Computed values

[r2SCAN meta-GGA] the (114)[1-10] symmetric tilt grain boundary in C11b MoSi2: d_min(Mo-Mo) = 3.12 Å, min. Mo-Si interatomic distance, d_min = 2.46 Å, d_min(Si-Si) = 2.28 Å
[r2SCAN meta-GGA] Σ33 (714)[11-2] symmetric tilt grain boundary in bcc Mo: d_min(Mo-Mo) = 2.42 Å